Simulation summary

formula  symmetry  system  functional  remark  result
Pt2Ag3(10-11) surface  R-3m, no. 166  4.8 Å thick film  HSE12s  doubtful: it includes the strain energy of another functional's geometry  surface energy 1.34 J/m2
ZrSnSe4  Cmc2_1, no. 36  ultrathin sheet, 3 layers thick  HSE06+D3(BJ)  -  electron affinity 4.01 eV